Computed values

melt-quenched amorphous Si0.378C0.622:H (18 at.% H, 2.512 g/cc) / r2SCAN+rVV10 (remark: a learned potential made the glass) / harmonic lattice specific heat CV at 100 K 0.156 kJ/(kg K) / harmonic lattice specific heat CV at 150 K 0.325 kJ/(kg K) / harmonic lattice specific heat CV at 200 K 0.495 kJ/(kg K) / harmonic lattice specific heat CV at 250 K 0.653 kJ/(kg K) / harmonic lattice specific heat CV at room temperature 0.792 kJ/(kg K) / harmonic lattice specific heat CV at 400 K 1.01 kJ/(kg K)
amorphous Si82Al10P8 oxide / r2SCAN+rVV10 (remark: a learned potential made the glass) / minimum thermal conductivity at room temperature (Cahill-Pohl model) 1.1 W m-1 K-1 / Cahill minimum lattice thermal conductivity κ_min at high temperature 1.2 W m-1 K-1 / longitudinal elastic wave speed 6.00 km/s / transverse elastic wave velocity 3.53 km/s
amorphous Hf76Ti13Al11 oxide / r2SCAN+rVV10 (remark: a learned potential made the glass; this method failed its lab check; its conductivities tend to be low) / Allen–Feldman thermal conductivity κAF at room temperature 0.865 W m-1 K-1 / thermal diffusivity D at room temperature 0.337 mm²/s
amorphous SnGeOx (Sn:Ge = 80:20) / r2SCAN+rVV10 (remark: a learned potential made the glass; this method failed its lab check; its conductivities tend to be low) / Allen-Feldman thermal conductivity at 600 K 0.896 W m-1 K-1
amorphous Si0.67B0.28P0.05Ox / r2SCAN+rVV10 (remark: a learned potential made the glass) / harmonic lattice specific heat CV at 500 K 1.02 kJ/(kg K) / harmonic lattice specific heat CV at 600 K 1.09 kJ/(kg K)
amorphous silicon lanthanum oxynitride (Si0.93La0.07O1.554N0.274) / r2SCAN (remark: a learned potential made the glass) / calculated band gap Eg including band-tail states 3.554 eV
amorphous Si0.7Al0.15Sr0.15Ox / r2SCAN+rVV10 (remark: a learned potential made the glass) / harmonic lattice specific heat CV at 500 K 0.852 kJ/(kg K) / harmonic lattice specific heat CV at 600 K 0.903 kJ/(kg K)
amorphous Al54Ca30Si16 oxynitride with 38% N / r2SCAN+rVV10 (remark: a learned potential made the glass) / harmonic lattice specific heat CV at 500 K 0.935 kJ/(kg K) / harmonic lattice specific heat CV at 600 K 0.981 kJ/(kg K)
amorphous Al0.73Mg0.27Ox / r2SCAN+rVV10 (remark: a learned potential made the glass; this method failed its lab check; its conductivities tend to be low) / Allen–Feldman thermal conductivity κAF at room temperature 1.47 W m-1 K-1 / thermal diffusivity D at room temperature 0.604 mm²/s
amorphous HfTiOx (Hf:Ti = 61:39) / r2SCAN+rVV10 (remark: a learned potential made the glass; this method failed its lab check; its conductivities tend to be low) / Allen-Feldman thermal conductivity at 100 K 0.397 W m-1 K-1 / Allen-Feldman thermal conductivity at 150 K 0.575 W m-1 K-1 / Allen-Feldman thermal conductivity at 200 K 0.713 W m-1 K-1 / Allen-Feldman thermal conductivity at 250 K 0.815 W m-1 K-1 / Allen-Feldman thermal conductivity at 400 K 0.984 W m-1 K-1 / Allen-Feldman thermal conductivity at 500 K 1.04 W m-1 K-1
amorphous Al0.52Sc0.27Mg0.21Ox / r2SCAN (remark: a learned potential made the glass) / calculated band gap Eg including band-tail states 4.136 eV
amorphous silicon lanthanum oxynitride (Si0.78La0.22O0.811N0.719) / r2SCAN+rVV10 (remark: a learned potential made the glass) / specific mass 3.76 g/cm3
amorphous silicon zirconium oxynitride (Si0.79Zr0.21O0.687N0.875) / r2SCAN (remark: a learned potential made the glass) / DC dielectric constant 9.810
amorphous Al54Ba25Si16Sr5 oxide / r2SCAN+rVV10 (remark: a learned potential made the glass; this method failed its lab check; its conductivities tend to be low) / Allen–Feldman thermal conductivity κAF at room temperature 0.688 W m-1 K-1 / thermal diffusivity D at room temperature 0.355 mm²/s
amorphous arsenic-antimony-tellurium (20 at.% As, 40 at.% Sb and 40 at.% Te) / r2SCAN+rVV10 (remark: a learned potential made the glass; this method failed its lab check; its conductivities tend to be low) / Allen-Feldman thermal conductivity at 600 K 0.163 W m-1 K-1
amorphous silicon-oxygen (33.3 at.% Si and 66.7 at.% O), substitutional Sb impurity at the Si site, site-averaged / r2SCAN (remark: the same calculation in HSE06 failed its lab check; a learned potential made the glass) / ε(0/+1) − Ev 1.81 eV / ε(-1/0) − Ev 2.67 eV / ε(-1/+1) − Ev 2.24 eV